Simulation summary

Within r2SCAN+rVV10 shifted to the HSE06 gap, C2N3S3 [P2_1/c] is found to have a direct absorption at 589 nm of 6.9 per μm.